First-principles data

crystal & space group & case & functional & remark & result \\
\hline
substrate-free Hf₀.₅Zr₀.₅O₂ film with a thickness of 8 cation layers, cut parallel to the (101) plane of the polar Pca21 crystal & - & polar axis c, Hf and Zr in alternate planes, with 3 × (O added as a peroxide) on each face per 37 Å² cell & PBEsol on r2SCAN+rVV10 geometries & not checked against measurements; includes the effect of the field from its faces' net charge; the bare film is only metastable & energy change from the bare film (per O added as a peroxide, taking up O2, negative if favorable) 0.168 eV \\
MoS₂ & - & sulfur recoil atom, 2H polytype, bonded to 3 Mo, 150-atom cell at 0 K, at r2SCAN+rVV10's lattice, kicked along [-1 0.04 0.96 0.42], 4° from pointing at a bonded neighbour, on a line that passes 0.2 Å from the Mo atom 2.4 Å ahead, one trajectory after a recoil of 24.8 eV & RPBE on r2SCAN geometries & not checked against measurements & potential energy over the perfect crystal's (at the trajectory's highest frame) 19.24 eV \\
substitutional Rh at a lattice site 2.3 Å below the stepped Ru(10-15) surface & - & - & rev-vdW-DF2 & - & height of Rh above the clean surface's top atoms -2.32 Å; displacement of Rh from the lattice site 0.02 Å; distance from Rh to the nearest Ru 2.57 Å; Bader charge of Rh -0.15 e; largest displacement of a host atom 0.02 Å \\
ferroelectric Pca2_1 Hf₀.₅Zr₀.₅O₂(001) film sandwiched between N-terminated TiN(111) electrodes under short-circuit conditions & - & 8 cation planes thick, ordered alloy, rock-salt TiN strained to fit the film, abrupt single-domain model, polarization counted from cubic fluorite, with 1/2 O added for each outermost cation at its top interface, polarized away from the top interface & HSE06 band edges on the r2SCAN+rVV10 line-up & this method missed its lab check; an electrode reconstructed & electron barrier (interface that the polarization points away from) 3.63 eV; electron barrier (interface that the polarization points toward) 4.84 eV; hole barrier (interface that the polarization points away from) 2.18 eV; hole barrier (interface that the polarization points toward) 0.97 eV \\
adsorbate-free Ta(110) surface & - & ordered monolayer of the phosphonic acid C10H6F17O3P (R-PO(OH)2 → RPO3* + H2, R = 1H,1H,2H,2H-perfluorodecyl) & rev-vdW-DF2 & this kind of calculation missed its lab check & packing density with the lowest energy per molecule (out of 2.61, 3.26 and 3.72) 3.26 molecules/nm² \\
Ag & Fm-3m & substitutional Ru on the Ag site at the 1/2⟨110⟩ edge dislocation, Burgers vector 1/2⟨110⟩, line along ⟨112⟩, glide plane (111), one defect per 9.9 Å of line & DFT (PBEsol) & - & distance from Ru to its nearest atom (at the core) 2.76 Å; Löwdin charge of Ru (at the core) -0.38 e; distance of its best site from the core's centre 6.4 Å; excess Voronoi volume of its best site in the clean core -2.1 % \\
zinc-blende GaAs & F-43m & Ga on As's site next to O on As's site, charge 0, spin 1/2, about C1 symmetry, nucleus: Ga with 1 Ga at 2.37 Å and 3 As at 2.46 to 2.48 Å, 2.37 Å from the atom with the most spin & r2SCAN on HSE06 geometries & - & net spin on the atom (in its Voronoi cell) 0.002 electrons \\
hydroxylated α-cristobalite SiO₂(101) surface with a single-silanol density of 4.9 OH/nm² & - & etch step (*O)3SiF + HF(g) + NH3(g) → (*O)2SiF2 + *OH + NH3(g) (HF breaking the Si-O back bond, with NH3 as the proton's relay), 1.63 nm² cell & rev-vdW-DF2//r2SCAN+rVV10 & not checked against measurements; a better way to the gas may need less & desorption energy of the gaseous product 0.61 eV \\
wurtzite GaN & P6₃mc & complex of B incorporated on the Ga sublattice and a F interstitial defect, charge 0, C1 but nearly Cs symmetry, local vibrational mode: the highest of 7, shared by the defect's B and F & r2SCAN meta-GGA & - & isotope shift of the harmonic wavenumber (¹⁰B in place of ¹¹B at the defect's B) 36.3 cm-1 \\
amorphous gallium-zinc oxide (2:1 Ga:Zn) & - & O atom (bonded to 2 Ga and 1 Zn; 3.51 Å from the defect) at interstitial H (charge +1; as a hydroxyl; nearest metals Ga at 2.4 Å, Ga at 2.6 Å, Zn at 2.6 Å, Ga at 2.6 Å and Zn at 3.2 Å) & r2SCAN meta-GGA & not checked against measurements; a learned potential made the glass; without the cell's charged background, about 0.2 eV higher per unit of positive charge; with the core hole its sign may differ & initial-state O 1s binding-energy shift (relative to its element's mean in the defect-free film) -0.29 eV; initial-state O 1s binding-energy shift (relative to the same atom without the defect) 0.09 eV \\
amorphous SiO₂ capped with amorphous Al₂O₃ & - & O vacancy with added 2 H (charge +2; 3.0 Å into the amorphous Al2O3 from the interface; nearest its centre are H at 1.4 Å, O at 1.9 Å and Al at 2.0 Å) in a stack & PBEsol on HSE06 geometries & atoms' shifts narrowly missed their lab check; one small model of the interface & initial-state O 1s binding-energy shift caused by the defect (one atom 2.8 Å from the defect's centre) 1.17 eV; initial-state Al 2p binding-energy shift caused by the defect (one atom 2.9 Å from the defect's centre) 1.30 eV; initial-state O 1s binding-energy shift caused by the defect (one atom 2.9 Å from the defect's centre) 1.69 eV; initial-state Al 2p binding-energy shift caused by the defect (one atom 3.3 Å from the defect's centre) 1.84 eV; initial-state O 1s binding-energy shift caused by the defect (one atom 3.5 Å from the defect's centre) 1.15 eV; initial-state O 1s binding-energy shift caused by the defect (one atom 3.6 Å from the defect's centre) 1.05 eV \\
the gas-phase ligand exchange CuI + SiH2Cl2 → CuH + SiHCl2I & - & - & PW6B95-D3(BJ)//ωB97X-D3(BJ) & not checked against measurements & reaction enthalpy at 298 K 88.8 kJ/mol \\
gaseous diethyl sulfide (Et2S) & - & S atom (bonded to 2 C), isolated molecule & CCSD(T) with a fixed core hole on r2SCAN+rVV10 geometries & - & core-level S 2p3/2 binding-energy shift (relative to S bonded to 2 H in gaseous H2S) -1.63 eV \\
Si(001)-2×1 with all other surface sites capped by H & - & band of the symmetric Ge-H stretch of GeH3 bonded to Si (one mode per cell) at the reacting site after the step Ge2H6(g) → GeH3* + GeH3* (at the two atoms of one dimer (bare Si and bare Ge)), 2.4 nm² cell & DFT (PBEsol) & the product may have lower forms & mean length of the stretching bonds 1.538 Å \\
CH₃CH₂I* decomposition to CH₃CHI* and H* on the (110) face of molybdenum carrying 2.3 acetylacetonate groups per square nanometer & - & 1.75 nm² cell, acac: acetylacetonate & harmonic transition-state theory on optB88-vdW//rev-vdW-DF2 & the same calculation in rev-vdW-DF2 missed its lab check on clean surfaces' barriers; the layer has a lower arrangement that the search missed; any barrier to entering the layer is left out & log10 of the reaction probability per collision from the gas (300 °C, if the layer doesn't block it) -3.6 \\
wurtzite AlN & P6₃mc & complex of Li incorporated on the Al sublattice and Mg incorporated on the Al sublattice, charge 0, spin 3/2, about Cs symmetry, nucleus: Al with 4 N at 1.87 to 1.89 Å, 3.74 Å from the atom with the most spin, mean of 2 alike & r2SCAN on HSE06 geometries & the isotropic part lacks core polarization & isotropic ²⁷Al hyperfine coupling a -8.68 MHz; axial ²⁷Al hyperfine coupling b (A∥ = a + 2b) 0.29 MHz \\
interstitial C near the polar-face SiO₂/4H-SiC interfaces, model 3 & - & 0.6 Å into the amorphous SiO2 from interface 2, the C face, (000-1), of 4H-SiC against SiO2, bonded to 1 C + 1 O at charge +2, bonded to 1 C + 1 H + 2 Si at charge -2 & r2SCAN meta-GGA & one site in one model; includes a wider rearrangement of the stack; the defect moves or rebonds away from this site; the same calculation in HSE06 missed its lab check & effective correlation energy U (charge -1) 0.59 eV \\
glassy Ga₂O₃ & - & O atom (bonded to 3 Ga; 3.33 Å from the defect) at an O vacancy holding one H (charge -1; as H on metal; the missing O was bonded to 3 Ga; nearest metals Ga at 2.0 Å, Ga at 2.0 Å, Ga at 2.6 Å, Ga at 2.7 Å and Ga at 3.0 Å) & HSE06 on r2SCAN geometries & such values missed their lab check; a learned potential made the glass; metals trap two of the electrons & quadrupole coupling C_Q of ¹⁷O 5.10 MHz \\
the reaction Ni(CH2CHCH2)(Cp)* → Ni(CH2CHCH2)* + (Cp)* on Ni-terminated δ-Ni2Si(100) (axes b < a < c) precovered with 4.8 I per nm² & - & 1.05 nm² cell & rev-vdW-DF2 & this method missed its lab check on clean surfaces' barriers; the layer rearranges into a higher form than its reference, and a lower one may exist; it binds differently on the clean surface & energy of the transition state less that on the clean surface, both relative to the gas 3.05 eV \\
Cl₂ adsorbate on an unpassivated Si₀.₅Ge₀.₅(100) substrate, p(2×2) buckled-dimer reconstruction & - & coverage 0.82 per nm², reacted: split into 2 × Cl (on Si), 1 Cl-Cl bond opened & r2SCAN+rVV10 & one random arrangement of the alloy & shortest bond from adsorbate Cl to surface Si 2.07 Å \\
CdTe & F-43m & in tension along [211], other stresses relaxed & r2SCAN meta-GGA & - & strain energy (at 1% tensile strain) 0.4 meV/atom; strain energy (at 2.5% tensile strain) 2.7 meV/atom; strain energy (at 5% tensile strain) 10.9 meV/atom; strain energy (at 7.5% tensile strain) 24.3 meV/atom; strain energy (at 10% tensile strain) 42.7 meV/atom; strain energy (at 12.5% tensile strain) 65.7 meV/atom \\
ZnTe (space group F-43m) doped with 5.6×10²⁰ cm⁻³ Cl occupying 3.12% of the Te sublattice & - & periodic array of neutral dopants, at the undoped r2SCAN+rVV10 lattice, no spin-orbit coupling & TASK on r2SCAN geometries & the same calculation in HSE06 missed its lab check & optical effective mass of the electrons 0.297 m_e; unscreened plasma energy 1.61 eV \\
bare hexagonal La2O3(0001) & - & Cl atom (bonded to 3 La of the surface) of reacted SiCl4 (split into Cl3Si (on La and O) and Cl (on La)), coverage 0.83 per nm² & HSE06 ΔSCF on r2SCAN+rVV10 geometries & not checked against measurements; other products may be lower; a little less sure, as it converged slowly & core-level Cl 2p3/2 binding-energy shift (relative to Cl bonded to Si in gaseous SiCl4) -4.40 eV \\
rock salt Al0.67Sc0.33N with Hf on 4.17% of the cation sites and C on 4.17% of the anion sites & - & stress-free, one quasi-random Al30Sc16Hf2C2N46 cell & HSE06 on r2SCAN+rVV10 geometries & not checked against measurements & highest filled level relative to the wurtzite phase's (aligned at the anions) 0.27 eV; lowest empty level relative to the wurtzite phase's (aligned at the anions) -1.03 eV \\